compound	system	theory	remark	potential energy relative to the slab at rest and the projectile at infinity [eV]
α-cristobalite SiO₂(101) slab bearing 4.9 fluorine atoms per square nanometer	one impact of a neutral 50 eV Ar atom, normal-incidence trajectory, lateral offset 0.67 Å from F (0.9 Å above top) and 1.21 Å from Si (0.6 Å below top), T = 0 K, evaluated when the force on the projectile is greatest	r²SCAN	not checked against measurements; one trajectory, not a mean	16.09